At the r2SCAN+rVV10 level, rutile TiO2 with 3 B for Ti and 1 interstitial B in 12 formula units (lowest arrangement found, stress-free, space group P1, the ideal rutile cell's axes a ≤ b) (remark: this method missed its lab check; the rutile cell is partly reconstructed; the rutile cell can't hold a distortion that may lower it; the cell is polar, so this may be a frozen ferroelectric's response; undoped rutile TiO2 comes out much too soft) shows a soft phonon frequency for polarization along a of 126 cm⁻¹, a soft-mode frequency (E ∥ b) of 144 cm⁻¹, a soft-mode frequency (E ∥ c) of 262 cm⁻¹, a fractional soft-mode contribution to ε_ion along a of 0.27, a ratio of the soft-mode dielectric strength to the ionic permittivity along b of 0.20 and a fraction of the c-axis ionic permittivity due to the soft mode of 0.09.
At the LDA level, a (101) superlattice of rutile TiO2 and SnO2 (1 and 3 cation planes in turn, stress-free, space group Pc, the ideal rutile cell's axes) (remark: the same calculation in r2SCAN+rVV10 missed its lab check; undoped rutile TiO2 comes out much too soft) shows a soft phonon frequency for polarization along a of 218 cm⁻¹, a soft-mode frequency (E ∥ b) of 92 cm⁻¹, a soft-mode frequency (E ∥ c) of 397 cm⁻¹, a fractional soft-mode contribution to ε_ion along a of 0.35, a ratio of the soft-mode dielectric strength to the ionic permittivity along b of 0.41 and a fraction of the c-axis ionic permittivity due to the soft mode of 0.16.
At the LDA level, perovskite SrTiO3 with 2 Er for Ti and 1 O vacancy in 8 formula units (lowest arrangement found, stress-free, space group P1, pseudocubic axes a ≤ b ≤ c) (remark: the same calculation in r2SCAN+rVV10 missed its lab check; the cell is polar, so this may be a frozen ferroelectric's response; omits the quantum motion that keeps real SrTiO3 non-polar) shows a soft phonon frequency for polarization along a of 159 cm⁻¹, a soft-mode frequency (E ∥ b) of 193 cm⁻¹, a soft-mode frequency (E ∥ c) of 171 cm⁻¹, a fractional soft-mode contribution to ε_ion along a of 0.16, a ratio of the soft-mode dielectric strength to the ionic permittivity along b of 0.10 and a fraction of the c-axis ionic permittivity due to the soft mode of 0.17.
At the r2SCAN+rVV10 level, the perovskite compound LaLuO3 ((110) film at +2% biaxial strain, space group Pnma, pseudocubic axes a ≤ b) (remark: this method missed its lab check; r2SCAN+rVV10 missed a lab check of how strain shifts anatase's soft mode) shows a soft phonon frequency for polarization along a of 130 cm⁻¹, a soft-mode frequency (E ∥ b) of 130 cm⁻¹, a soft-mode frequency (E ∥ c) of 90 cm⁻¹, a fractional soft-mode contribution to ε_ion along a of 0.21, a ratio of the soft-mode dielectric strength to the ionic permittivity along b of 0.21 and a fraction of the c-axis ionic permittivity due to the soft mode of 0.33.